Computed values

## NiAl(110) slab with one Ti atom substituted at the Ni site 4.2 Å below its Al/Ni-terminated surface
rev-vdW-DF2 results
vertical position of Ti above the clean surface's outermost atoms: -4.05 Å
off-centre displacement of the titanium atom: 0.11 Å
nearest Ti–Al separation: 2.60 Å
nearest Ti–Ni separation: 2.75 Å
Bader effective charge of Ti: 0.78 e
maximum host-atom displacement: 0.23 Å